Computed values

Q: What does scalar-relativistic r2SCAN give for an isolated pair of neutral Lu and Pb atoms (lowest electronic state found, spin-unrestricted)?
A: The ⟨S²⟩ value at R = 1.6 Å is 0.76, the ⟨S²⟩ value at R = 1.8 Å is 0.76, the ⟨S²⟩ value at R = 2 Å is 0.78, the ⟨S²⟩ value at R = 2.2 Å is 0.81, the ⟨S²⟩ value at R = 2.4 Å is 0.82 and the ⟨S²⟩ value at R = 2.6 Å is 3.83.